Calculated properties

bare TiN(100), ZrCl4 adsorbed on a full inhibitor layer of aniline (bound by aniline → C6H6N* + ½ H2; 4.5 per nm²), 1.78 nm² cell / optB88-vdW//r²SCAN+rVV10 (remark: not checked against measurements) / adsorption energy for molecular (undissociated) adsorption, negative if favorable: -0.47 eV
hydroxylated (0001) face of hexagonal wurtzite ZnO with OH in bridging positions at 5.6 groups per nm², reaction [C6H6N]* + Hf(NMe2)4 → NMe2* + [C6H6N]Hf(NMe2)3 (Hf(NMe2)4 = tetrakis(dimethylamido)hafnium) at a full inhibitor layer of aniline (bound by aniline + OH* → C6H6N* + H2O; 4.9 per nm²), less one molecule per cell,, supercell area of 1.44 nm² / HSE06-D3(BJ)//r²SCAN+rVV10 (remark: not checked against measurements; a surface atom is drawn up, over an unknown barrier; in the adsorbed product the ligand only bridges to the surface; other bonds change too; the polar slab has an unscreened field) / E(adsorbed products) − E(separated reactants): 1.51 eV